Computed values

bare noncrystalline HfO2, bis(ethylbenzene)molybdenum adsorbed, 1.19 nm² cell, gas at 10 Pa
functional: transition-state theory on ωB97M-V//r²SCAN+rVV10
remark: not checked against measurements; crowded by its periodic images; one patch of a glass that a learned potential made
log10(θ) at adsorption-desorption equilibrium for the intact molecule, 250 °C, reactions ignored: -0.1

pristine (100) surface of TiN, H2O adsorbed on a full inhibitor layer of butanal (bound by butanal → C4H7O* + ½ H2; 5.6 per nm²), 1.78 nm² cell
functional: rev-vdW-DF2//r²SCAN+rVV10
remark: r2SCAN+rVV10 missed its lab check on layers' densities and losses; includes a rearrangement of the surface
ΔE_ads for the molecularly adsorbed state (negative = stable): -1.00 eV